Calculations on S adsorbed on Sc-terminated ScSi(010) (lattice axes ordered c < a < b, 1.7 S/nm², energetically most favourable site) with rev-vdW-DF2 yield a vibrational frequency of S in the fixed host (lowest of three modes) of 93 cm⁻¹, a vibrational frequency of S in the fixed host (middle of three modes) of 96 cm⁻¹ and a vibrational frequency of S in the fixed host (highest of three modes) of 300 cm⁻¹.

With rev-vdW-DF2, we obtain for S_i beneath the ferromagnetic Co(0001) surface (most stable subsurface site at depths of 2.15 to 4.3 Å, 2.1 S per nm²) (remark: metastable, as a structure with a displaced host atom lies lower) a vibrational frequency of S in the fixed host (lowest of three modes) of 314 cm⁻¹, a vibrational frequency of S in the fixed host (middle of three modes) of 395 cm⁻¹ and a vibrational frequency of S in the fixed host (highest of three modes) of 488 cm⁻¹.

With rev-vdW-DF2, we obtain for the transition state for diffusion of S into the Al-terminated γ-TiAl(110) surface (indices of the four-atom cell, 1.5 S atoms/nm², between its most stable site on the surface and that up to 2.15 Å deep) (remark: the saddle leads to a state with a displaced host atom) a vibrational frequency of S in the fixed host (lower of two modes across the path) of 242 cm⁻¹ and a vibrational frequency of S in the fixed host (higher of two modes across the path) of 366 cm⁻¹.

With rev-vdW-DF2, we obtain for the transition state for diffusion of S into the stepped Ir(211) surface (1.4 S atoms/nm², between its most stable site on the surface and that up to 2.15 Å deep) (remark: the saddle leads to a state with a displaced host atom) a vibrational frequency of S in the fixed host (lower of two modes across the path) of 251 cm⁻¹ and a vibrational frequency of S in the fixed host (higher of two modes across the path) of 308 cm⁻¹.

Calculations on one sulfur atom introduced into the amorphous Ti37Al27C36 structure (in one cell, at the most stable site, with nearby atoms Al 2.32, Ti 2.34, Ti 2.40, Ti 2.52, Ti 2.59 Å away) with DFT-r2SCAN (remark: a most stable site has a host atom moved to another place, and a lower one may have been missed; a learned potential made the glass) yield a vibrational frequency of S in the fixed host (lowest of three modes) of 217 cm⁻¹, a vibrational frequency of S in the fixed host (middle of three modes) of 322 cm⁻¹ and a vibrational frequency of S in the fixed host (highest of three modes) of 372 cm⁻¹.